Calculated properties

[LDA] orthorhombic CoCr₂C (#62): average DOS within approximately ±0.4 eV of the Fermi level = 0.955 states/eV per atom
[HSE12] trigonal Ga₆ScY₂ (#162), neutral missing scandium atom, 54-site supercell: average DOS within approximately ±0.4 eV of the Fermi level = 0.301 states/eV per atom
[HISS] triclinic TaHf₂Se₃Te₃ (#1): average DOS within approximately ±0.4 eV of the Fermi level = 0.288 states/eV per atom
[PBEsol] orthorhombic VTi₃O₈ (#71), neutral missing titanium atom (site 2 of 2), 36-site supercell: average DOS within approximately ±0.4 eV of the Fermi level = 0.270 states/eV per atom, net spin magnetisation per cell = 0.000 Bohr magnetons, largest atomic spin magnetic moment = 0.000 Bohr magnetons
[HSE12] Cu3Au-type SnPt₃: average DOS within approximately ±0.4 eV of the Fermi level = 0.213 states/eV per atom
[r²SCAN] SrY2Sn9 (P4/mmm), neutral Sn vacancy (site 3 of 4), 24-atom cell: average DOS within approximately ±0.4 eV of the Fermi level = 0.476 states/eV per atom
[vdW-DF-cx] cubic AuNi₃C (#221), gallium at the gold position, 1/8 substitution: average DOS within approximately ±0.4 eV of the Fermi level = 0.810 states/eV per atom, largest atomic spin magnetic moment = 0.001 Bohr magnetons
[vdW-DF3-opt2] orthorhombic RhScGe (#62): average DOS within approximately ±0.4 eV of the Fermi level = 0.499 states/eV per atom
[PBEsol] Ca3Sn (P63/mmc), neutral Sn vacancy, 24-atom cell: average DOS within approximately ±0.4 eV of the Fermi level = 0.664 states/eV per atom
[PBEsol] tetragonal W₂Nb₅ (#139), neutral missing niobium atom (site 2 of 3), 35-site supercell: average DOS within approximately ±0.4 eV of the Fermi level = 1.002 states/eV per atom
[PBEsol] orthorhombic Ru₂Si (#62), lead at the ruthenium position (site 1 of 2), doped with 12.5% lead: average DOS within approximately ±0.4 eV of the Fermi level = 0.666 states/eV per atom
[r²SCAN] MnNiSTe (R3m): average DOS within approximately ±0.4 eV of the Fermi level = 0.461 states/eV per atom, spin polarization near the Fermi level = 32.07 %, largest atomic spin magnetic moment = 4.097 Bohr magnetons
[PBEsol] triclinic AlIn₂Sb₃ (#1), selenium at the antimony position (next to 3 Al, 1 In and 2 Sb), 1/18 substitution: average DOS within approximately ±0.4 eV of the Fermi level = 0.394 states/eV per atom
[HSE12s] orthorhombic Cu₁₁NiPt₄ (#69), neutral missing copper atom (site 3 of 5), 32-site supercell: average DOS within approximately ±0.4 eV of the Fermi level = 0.305 states/eV per atom
[r2SCAN+SOC] monoclinic Al₈Mo₂W (#12): average DOS within approximately ±0.4 eV of the Fermi level = 0.170 states/eV per atom
[TM] Heusler Fe₂MnSi: average DOS within approximately ±0.4 eV of the Fermi level = 0.749 states/eV per atom, spin polarization near the Fermi level = 90.68 %, largest atomic spin magnetic moment = 2.412 Bohr magnetons